DFT results

At the ωB97X-D3(BJ) level, gaseous Sn(NMe2)2 (name: bis(dimethylamido)tin) shows a Sn-N distance (center to ligand) of 2.032 Å and a N-Sn-N angle of 99 degrees. At the ωB97X-D3(BJ) level, gaseous Sn(NH2)3 (name: triamidotin) shows a Sn-N distance (center to ligand) of 2.038 Å and a N-Sn-N angle of 103 degrees. At the B3LYP-D4/C-PCM level, the second transition state in the aqueous cleavage of the Sn-N bond of Sn(OH)3-NHSn(OH)3 (a cluster model of the oxidised surface of a nitride of Sn) by HCl (3 further explicit waters, etchant at 1 mol/L, its parts already together, a path on which the metal first binds the new group; at this point: Sn-N breaks) shows a Sn-N distance (bond to the leaving group) of 3.170 Å and a magnitude of the imaginary frequency of 140 cm-1. According to B3LYP-D4/C-PCM, the intermediate in the aqueous cleavage of the Sn-N bond of Sn(OH)3-NHSn(OH)3 (a cluster model of the oxidised surface of a nitride of Sn) by H3PO4 (3 further explicit waters, etchant at 1 mol/L, a path on which the metal first binds the new group; at this point: with the bond whole and a new group other than water on the metal) has a Sn-N distance (bond to the leaving group) of 2.229 Å.